Mn2FeCo5 (I4/mmm); DFT (PBE) (remark: doubtful: it includes the strain energy of another functional's geometry); mixing energy relative to MnFe3 and MnCo3 in the P4/mmm structure: -45.44 meV per atom